Computed values

[PBEsol] TiVMo₂N₄ [P6̄m2, #187], m/n superlattice, m = 2, n = 2: volume = 9.4 Å^3/atom
[PBEsol] Mg₂CdAsP [Pmm2, #25], m/n superlattice, m = 3, n = 3: volume = 20.3 Å^3/atom
[LDA] CaPbSn₂F₄I₄ [P4mm, #99], m/n superlattice, m = 1, n = 1: volume = 23.8 Å^3/atom
[MACE-MPA-0 (machine-learned potential)] HfZrSnSiO₈ [Pmm2, #25], m/n superlattice, m = 2, n = 2: volume = 12.5 Å^3/atom
[PET-MAD-S 1.6 (machine-learned potential)] HfGe [P6₃/mmc, #194] (remark: doubtful: it relaxed to a cell whose proportions differ from the given one's by over 8%): volume = 20.4 Å^3/atom
[MACE-MPA-0 (machine-learned potential)] ZrNbCN [P4/nmm], 2 + 2 superlattice: volume = 11.8 Å^3/atom
[LDA] WTeSe [P6₃mc, #186]: volume = 21.7 Å^3/atom
[PBE+D3(BJ)] HfZrNb₂S₈ [P2/m, #10]: volume = 19.7 Å^3/atom